Calculated properties

| formula | symmetry | case | theory | result |
|---|---|---|---|---|
| InO | I4/mmm | (100) surface, ending in InO over InO | r²SCAN | In surface-atom displacement along the outward normal, referenced to the slab center -0.10 angstrom; O surface-atom displacement along the outward normal, referenced to the slab center 0.00 angstrom |
| Sc6InS3 | P21/m, monoclinic | (001) face, outermost layer half a layer of Sc, subsurface half a layer of S, half a layer of Sc, half a layer of Sc, half a layer of S, half a layer of Sc and In | r²SCAN | Sc surface-atom displacement along the outward normal, referenced to the slab center -0.07 angstrom |